Simulation summary

## LiSi₂BN₄ in Pc
PBE results
density: 3.17 g/cm³
energy above competing phases: 177 meV/atom
cohesive energy: 5.74 eV/atom

## Rb2In4O7 in P-31m
r2SCAN results
magnetic moment: 0.00 μB per atom

## CuPtSbSe₃ in P2₁
r2SCAN results
formation energy: -0.28 eV per atom

## LiVCl₃ (lithium vanadium chloride) in C2/m
r2SCAN+U+rVV10 results
volume: 19.7 Å³ per atom

## IO3 in C2/m
HSE06 results
calculated band gap: 3.34 eV

## GdMg2 in Fd-3m
r2SCAN+rVV10 results
bulk modulus: 42 GPa

## Fe₂SbO₆ in C2
r2SCAN+U results
formation energy: -1.46 eV per atom

## SrTiF6 in R-3m
r2SCAN results
volume: 12.9 Å³ per atom

## Pd6Pt2Se in Cmmm
PBE results
volume: 16.1 Å³ per atom

## Ca₅IrZn₄ intermetallic in P1̄
r2SCAN results
formation energy: -0.32 eV per atom

## Ag2IBr in P3m1
r2SCAN+rVV10 results
formation energy: -0.30 eV per atom

## Rb₂MnPdF₆ (rubidium manganese palladium fluoride) in P4/mmm, element: Pd
PBEsol+U+V results
mean U by linear response: 6.03 eV
mean V to the ligands by linear response: 1.37 eV
d share of the valence-band top by PBEsol+U+V: 49 %